Calculated properties

ωB97M-V//ωB97X-D3(BJ) predicts that the gas-phase dissociative ionization e⁻ + InMe3(OH2) → InMe3⁺ + H2O + 2 e⁻ (remark: not checked against measurements) has a thermodynamic threshold energy at 0 K of 8.46 eV.
PBE0-D3(BJ)//ωB97X-D3(BJ) predicts that the gas-phase dissociative ionization e⁻ + IrCp(chd) → IrCp + chd⁺ + 2 e⁻ (chd: 1,3-cyclohexadiene) (remark: not checked against measurements) has a thermodynamic threshold energy at 0 K of 12.71 eV.